Simulation summary

crystal, system, method, remark, vacuum level on the side the polarization points toward minus that on the opposite side [eV]
a free-standing (111) film of 5 cation layers cut from polar orthorhombic (Pca21) ZrO2, "polar axis c, with 4 × (O replaced by 2 F) on each face per 46 Å² cell", LDA on r2SCAN+rVV10 geometries, not checked against measurements, -0.35
a free-standing (001) film of 6 cation layers cut from polar orthorhombic (Pca21) HfO2, "polar axis c, 1×2 cell, with 1 × (F⁻ added on the positive face and O replaced by F on the negative face) per 52 Å² cell", PBEsol on r2SCAN+rVV10 geometries, not checked against measurements, 0.40